Calculated properties

Within DFT (r2SCAN), Hg$_{3}$NBr$_{3}$ (Pm) (remark: without LO-TO splitting) is found to have a top optical phonon of 516 cm-1.
CsLaTi$_{2}$O$_{6}$ (C2/m) was studied in SevenNet-0 (machine-learned potential) (remark: without LO-TO splitting), where its top optical phonon equals 790 cm-1.
Cs$_{2}$RbAsF$_{6}$ (Fm$\bar{3}$m) (uniaxial strain ε = +1.6% along [110]) was studied in WC (remark: without LO-TO splitting), where its top optical phonon equals 462 cm-1.
Y2ScInN4 (Cmmm) was studied in DFT-PBEsol (remark: without LO-TO splitting), where its top optical phonon equals 616 cm-1.
Within HSEsol, SrCaGa (P4/nmm) (remark: without LO-TO splitting) is found to have a top optical phonon of 215 cm-1.
SrHgSi (P6$_{3}$/mmc) (uniaxial strain ε = +1.6% along [0001]) was studied in DFT (r2SCAN) (remark: doubtful: the k-mesh, or the interpolation on it, may be too coarse; without LO-TO splitting), where its top optical phonon equals 259 cm-1.
Within DFT-PBEsol, Na$_{2}$Li$_{2}$CaP$_{2}$ (R$\bar{3}$m) (with the lattice vectors of Na$_{2}$Li$_{2}$SrP$_{2}$) (remark: without LO-TO splitting) is found to have a top optical phonon of 388 cm-1.
barium metaphosphate (BaP$_{2}$O$_{6}$) (P$\bar{3}$1m) was studied in PET-MAD-S 1.6 (machine-learned potential) (remark: without LO-TO splitting), where its top optical phonon equals 922 cm-1.
Within DFT (r2SCAN), Ag$_{2}$CuAsTe$_{4}$ (I$\bar{4}$) (+1% (110) biaxial strain) (remark: without LO-TO splitting) is found to have a top optical phonon of 192 cm-1.
Within MACE-MPA-0 (machine-learned potential), CaFe$_{2}$Si$_{2}$N (I4/mmm) (remark: without LO-TO splitting) is found to have a top optical phonon of 807 cm-1.
CuPt$_{2}$Zn (I$\bar{4}$m2) was studied in DFT-PBEsol (remark: without LO-TO splitting), where its top optical phonon equals 200 cm-1.
MnGaGe (P4/nmm) (+2.25% shear strain between [110] and [001]) was studied in PET-OMat-S (machine-learned potential) (remark: without LO-TO splitting), where its top optical phonon equals 261 cm-1.